Simulation summary

We ran HISS on tetragonal Pt8Ta (0 0 1) in I4/mmm (5.9 Å film) and found that its electronic DOS in a window of about ±0.2 eV centered on the Fermi energy is 0.611 states/eV per atom. We ran PBEsol on orthorhombic Sn2Au2CuAg (0 0 1) in Immm (6.8 Å film) (remark: doubtful) and found that its electronic DOS in a window of about ±0.2 eV centered on the Fermi energy is 0.411 states/eV per atom. We ran LDA on rhombohedral Mo2V3 (11-20) in R-3m (4.2 Å film) and found that its electronic DOS in a window of about ±0.2 eV centered on the Fermi energy is 1.605 states/eV per atom. When the (100) surface of Mg2InBi in Pmmn (10.5 Å film) is calculated with PBEsol (remark: doubtful: the cell's symmetry or starting geometry may have kept it from a lower structure), the electronic DOS in a window of about ±0.2 eV centered on the Fermi energy is 0.425 states/eV per atom.